F-43m AlAs with [Ge_Al] = 1.4×10²¹ cm⁻³ (6.25% of Al sites), periodic array of neutral dopants, at the undoped r2SCAN lattice, no spin-orbit coupling
functional: TASK on r2SCAN geometries
remark: not checked against measurements
theoretical band centre of the majority-spin Ge s impurity band in the band gap above the VBM: 1.98 eV
theoretical majority-spin Ge s in-gap band minimum relative to the VBM: 1.75 eV
theoretical top of the majority-spin-channel Ge s defect band in the gap, referenced to the VBM: 2.08 eV
occupancy of the majority-spin in-gap Ge s level: 98 %
fraction of the majority-spin Ge s in-gap state localized on Ge: 31 %